Computed values

- S-decorated O vacancy near the interface of amorphous SiO₂ on amorphous InGaZnO₄ (interface model 2), 5.7 Å into the a-SiO₂ from interface 1: HSE06 (remark: one site in one model; not checked against measurements) passivation reaction energy (negative if exothermic) exchanging atoms with orthorhombic S8 (Fermi level at mid-gap of amorphous InGaZnO4) -0.02 eV, passivation reaction energy (negative if exothermic) from H2S, releasing H2 (Fermi level at mid-gap of amorphous InGaZnO4) 0.41 eV